DFT results

## CuNi₂SbO₆ (P1)
r2SCAN+U results
magnetization M: 0.00 μ_B/atom

## Fe3F8·2H2O (P-1)
r2SCAN+U results
magnetization M: 0.24 μ_B/atom

## Co₃Rh (Pm-3m)
DFT (r2SCAN) results
magnetization M: 1.72 μ_B/atom

## MnInIBr₂ (P2₁/m)
r2SCAN+U+rVV10 results
magnetization M: 0.00 μ_B/atom

## KLi₂ReBr₈ (P-1)
r2SCAN+rVV10 results
magnetization M: 0.00 μ_B/atom

## Y₂ZnCrO₆ (P-1)
r2SCAN+U results
magnetization M: 0.20 μ_B/atom

## K₂BiF₈ (C2/m)
DFT (r2SCAN) results
magnetization M: 0.09 μ_B/atom

## Cs3Co2F9 (C2/c)
r2SCAN+U results
magnetization M: 0.57 μ_B/atom

## TaNbCrMn (F-43m)
DFT (r2SCAN) results
magnetization M: 0.17 μ_B/atom

## GdInF6 (Fm-3m)
DFT (r2SCAN) results
magnetization M: 0.88 μ_B/atom

## NH₄V(NH₃)O(PO₄) (P2₁)
r2SCAN+U+rVV10 results
magnetization M: 0.06 μ_B/atom

## AgHgBr₄ (C2/m)
r2SCAN+rVV10 results
magnetization M: 0.00 μ_B/atom

## Bi₂CuF₁₁ (P-1)
r2SCAN+U results
magnetization M: 0.00 μ_B/atom

## Y₂Co₃P₄ (P-4m2)
DFT (r2SCAN) results
magnetization M: 0.08 μ_B/atom

## Ba2ScNpO6 (Fm-3m)
DFT (r2SCAN) results
magnetization M: 0.00 μ_B/atom

## MgHf₂Al₃ (P6₃/mmc)
DFT (r2SCAN) results
magnetization M: 0.10 μ_B/atom